## InGaZnO4 in the amorphous state, Zn atom (neighbours O at 1.94, 1.98, 2.14 and 2.19 Å; nearest metal Ga at 2.70 Å; 6.2 Å from the defect) at an O vacancy holding one H (charge 0; as H on metal; the missing O was bonded to 1 In, 2 Ga and 1 Zn; nearest metals Ga at 1.8 Å, Zn at 2.1 Å, In at 2.3 Å, Ga at 2.4 Å and In at 3.3 Å)
HSE06 on r2SCAN geometries results
remark: a learned potential made the glass; it may ionize in a larger cell; this form is never the stable one in HSE06
local s spin magnetization inside the PAW sphere: 0.034 electrons
p-orbital spin population in the atom's PAW sphere: 0.031 electrons
d-orbital spin population in the atom's PAW sphere: 0.010 electrons